Computed values

| Crystal | Case | Method | Remark | Potential energy V (zero for the slab at rest with the projectile far away) [eV] |
|---|---|---|---|---|
| H-Si(100)(2×1) with one Si-H bond on each dimer atom | one impact of a neutral 25 eV Xe atom, incident along the surface normal, on a trajectory passing 1.92 Å from the Si atom 1.2 Å below the top and 0.14 Å from the Si atom 2.5 Å below the top, substrate at 0 K, at the moment of maximum force on the projectile | RPBE on r2SCAN geometries | not checked against measurements; one trajectory, not a mean | 8.63 |